Calculations on orthorhombic FeZn3C4 [Immm, No. 71] with PBEsol yield an E_f of 0.8 eV/atom.

Calculations on trigonal MgCd2BeS4 [P3m1, No. 156] with PBEsol yield an E_f of -0.8 eV/atom.

Calculations on orthorhombic HgZn2Se3 [Immm, No. 71] with LDA yield an E_f of -0.3 eV/atom.

Calculations on tetragonal Ba2BiVO6 [P4/mmm, No. 123] with PBE (remark: doubtful: it includes the strain energy of another functional's geometry) yield an E_f of -2.2 eV/atom.